Compound & Symmetry & System & Method & Result \\
\hline
Ba2SrMgTe4 & P2/m & - & r²SCAN & density 4.924 g/cm³; average nearest-neighbor distance ⟨d_NN⟩ 3.264 Å; a 8.226 Å; b lattice parameter 4.736 Å; unit-cell edge length c 8.236 Å; conventional-cell β 109.5 ° \\
strontium cadmium fluoride SrCdF4 & #88 & - & PBEsol & density 5.229 g/cm³; average nearest-neighbor distance ⟨d_NN⟩ 2.278 Å; a 5.593 Å; unit-cell edge length c 11.21 Å; mean Cd-site bond distance (CN = 4) 2.242 Å \\
Ti2RuCoSb2 & R3m & - & r²SCAN & density 7.688 g/cm³; average nearest-neighbor distance ⟨d_NN⟩ 2.554 Å; a 4.206 Å; unit-cell edge length c 21.11 Å; mean Ru-site bond distance (CN = 8) 2.638 Å \\
Heusler MnNi2Sb & #225 & +2% uniaxial strain parallel to [001] & PBEsol & density 9.183 g/cm³; average nearest-neighbor distance ⟨d_NN⟩ 2.585 Å; minimum first-shell distance around Sb 2.585 Å; maximum first-shell bond length around antimony 2.585 Å; mean lateral strain ε_lat -1.011 % \\
TiSn2Te6 & R-3 & R-3 order with 33% unlike pairs & r²SCAN+D3(BJ) & density 6.378 g/cm³; average nearest-neighbor distance ⟨d_NN⟩ 2.878 Å; a 7.090 Å; unit-cell edge length c 37.71 Å \\
cesium lithium manganese chloride Cs2LiMnCl6 & #225 & - & r²SCAN & density 3.462 g/cm³; average nearest-neighbor distance ⟨d_NN⟩ 2.670 Å; a 10.12 Å; mean Mn-site bond distance (CN = 6) 2.413 Å \\
hafnium platinum telluride Hf2PtTe6 & #148 & - & r²SCAN+D3(BJ) & density 8.101 g/cm³; average nearest-neighbor distance ⟨d_NN⟩ 2.769 Å; a 6.785 Å; unit-cell edge length c 20.32 Å; mean Te-site bond distance (CN = 3) 2.826 Å \\
SnPb5SeTe5 & #6 & - & r²SCAN & density 7.678 g/cm³; average nearest-neighbor distance ⟨d_NN⟩ 3.104 Å; a 7.921 Å; b lattice parameter 4.561 Å; unit-cell edge length c 11.21 Å; conventional-cell β 90.33 ° \\
palladium indium bismuth antimonide Pd6In2BiSb & #187 & - & r²SCAN & density 10.26 g/cm³; average nearest-neighbor distance ⟨d_NN⟩ 2.687 Å; a 4.483 Å; unit-cell edge length c 11.16 Å; mean Pd-site bond distance (CN = 11) 2.885 Å \\
KHSe & #9 & - & PBEsol & density 1.934 g/cm³; average nearest-neighbor distance ⟨d_NN⟩ 2.082 Å; a 6.904 Å; b lattice parameter 6.800 Å; unit-cell edge length c 8.759 Å; conventional-cell β 95.89 ° \\
Hf-Ru compound Hf2Ru & #139 & - & r²SCAN & density 13.81 g/cm³; average nearest-neighbor distance ⟨d_NN⟩ 2.793 Å; a 3.243 Å; unit-cell edge length c 10.47 Å; mean Hf-site bond distance (CN = 14) 3.091 Å \\
InGa3N2As2 & #156 & - & r²SCAN & density 5.830 g/cm³; average nearest-neighbor distance ⟨d_NN⟩ 2.133 Å; a 3.701 Å; unit-cell edge length c 12.05 Å; mean N-site bond distance (CN = 4) 2.140 Å \\
Pt-Rh-Al compound Pt2RhAl3 & #123 & - & r²SCAN & density 11.34 g/cm³; average nearest-neighbor distance ⟨d_NN⟩ 2.623 Å; mean Pt-site bond distance (CN = 8) 2.664 Å \\
yttrium gallium tin nitride Y2Ga2Sn2N & #139 & - & r²SCAN & density 6.273 g/cm³; average nearest-neighbor distance ⟨d_NN⟩ 2.452 Å; a 4.506 Å; unit-cell edge length c 14.83 Å; mean Sn-site bond distance (CN = 9) 3.106 Å \\
Mg2HfTiIr2Zn2 & #115 & - & r²SCAN & density 10.38 g/cm³; average nearest-neighbor distance ⟨d_NN⟩ 2.710 Å; a 4.465 Å; unit-cell edge length c 6.344 Å; mean Hf-site bond distance (CN = 8) 2.788 Å \\
indium yttrium selenide InYSe2 & #67 & - & r²SCAN & density 5.851 g/cm³; average nearest-neighbor distance ⟨d_NN⟩ 3.048 Å; a 7.258 Å; b lattice parameter 15.51 Å; unit-cell edge length c 3.649 Å; mean Se-site bond distance (CN = 7) 3.076 Å \\
Sc-Ta-Co-Ga compound ScTaCo4Ga2 & #187 & - & r²SCAN & density 8.934 g/cm³; average nearest-neighbor distance ⟨d_NN⟩ 2.461 Å; a 4.089 Å; unit-cell edge length c 7.717 Å; mean Co-site bond distance (CN = 11) 2.615 Å \\
zinc titanium telluride Zn2TiTe4 & #121 & - & r²SCAN & density 5.168 g/cm³; average nearest-neighbor distance ⟨d_NN⟩ 2.635 Å; a 6.095 Å; unit-cell edge length c 11.92 Å; mean Ti-site bond distance (CN = 4) 2.625 Å \\
Ba-Ni-Al compound Ba2NiAl & #160 & - & PBEsol & density 4.310 g/cm³; average nearest-neighbor distance ⟨d_NN⟩ 2.904 Å; a 4.314 Å; unit-cell edge length c 25.84 Å; mean Ni-site bond distance (CN = 3) 2.491 Å \\
BeAu2SiTeSe3 & #1 & - & PBEsol & density 7.266 g/cm³; average nearest-neighbor distance ⟨d_NN⟩ 2.349 Å; a 5.879 Å; b lattice parameter 5.892 Å; unit-cell edge length c 6.574 Å; mean Au-site bond distance (CN = 4) 2.682 Å \\
Al2SnGeO7 & #8 & - & HSE06 & density 4.684 g/cm³; average nearest-neighbor distance ⟨d_NN⟩ 1.781 Å; a 6.579 Å; b lattice parameter 7.764 Å; unit-cell edge length c 5.280 Å; conventional-cell β 110.1 ° \\
Nb-V compound Nb15V & #65 & - & r²SCAN & density 8.470 g/cm³; average nearest-neighbor distance ⟨d_NN⟩ 2.816 Å; a 6.582 Å; b lattice parameter 9.263 Å; unit-cell edge length c 9.291 Å; mean V-site bond distance (CN = 8) 2.816 Å \\
LuNi2TaO6 & R3 & - & HSE06 & density 8.359 g/cm³; average nearest-neighbor distance ⟨d_NN⟩ 2.006 Å; a 5.233 Å; unit-cell edge length c 14.31 Å; mean Lu-site bond distance (CN = 6) 2.227 Å \\
Y3AsO6 & #148 & - & r²SCAN & density 5.070 g/cm³; average nearest-neighbor distance ⟨d_NN⟩ 2.185 Å; a 9.499 Å; unit-cell edge length c 11.01 Å; mean As-site bond distance (CN = 6) 2.166 Å \\
Hf-Ti-Ru compound HfTiRu3 & #99 & - & PBEsol & density 11.63 g/cm³; average nearest-neighbor distance ⟨d_NN⟩ 2.624 Å; a 3.114 Å; unit-cell edge length c 15.60 Å; mean first-shell distance at the Ru site 2.783 Å \\
W-Ir-Rh compound W4IrRh3 & #42 & - & r²SCAN & density 17.39 g/cm³; average nearest-neighbor distance ⟨d_NN⟩ 2.713 Å; a 5.505 Å; b lattice parameter 8.890 Å; unit-cell edge length c 9.648 Å; mean Rh-site bond distance (CN = 12) 2.755 Å \\
Ca2ZrTiN4 & P4mm & - & r²SCAN & density 3.875 g/cm³; average nearest-neighbor distance ⟨d_NN⟩ 2.064 Å; a 3.863 Å; unit-cell edge length c 7.906 Å; mean first-shell distance at the Ca site 2.958 Å \\
Co-V compound CoV & #221 & -0.5% uniaxial strain parallel to [110] & PBEsol & density 7.837 g/cm³; average nearest-neighbor distance ⟨d_NN⟩ 2.469 Å; minimum first-shell distance around V 2.469 Å; maximum first-shell bond length around vanadium 2.477 Å; mean lateral strain ε_lat 0.184 % \\
barium gallium lead oxide BaGa2PbO6 & #148 & - & HSE06 & density 6.213 g/cm³; average nearest-neighbor distance ⟨d_NN⟩ 2.054 Å; a 5.326 Å; unit-cell edge length c 18.93 Å; mean Ga-site bond distance (CN = 3) 1.960 Å \\
chromium titanium nitride CrTiN2 & #8 & - & PBEsol & density 5.997 g/cm³; average nearest-neighbor distance ⟨d_NN⟩ 2.031 Å; a 4.907 Å; b lattice parameter 2.893 Å; unit-cell edge length c 5.242 Å; conventional-cell β 107.9 ° \\
calcium vanadium oxide Ca2VO4 & #55 & spins antiparallel between neighbouring (010) planes & r²SCAN & density 3.867 g/cm³; average nearest-neighbor distance ⟨d_NN⟩ 2.045 Å \\
In2Al4N5Sb & #156 & - & r²SCAN & density 4.935 g/cm³; average nearest-neighbor distance ⟨d_NN⟩ 1.992 Å; a 3.235 Å; unit-cell edge length c 19.66 Å; mean Sb-site bond distance (CN = 4) 3.141 Å \\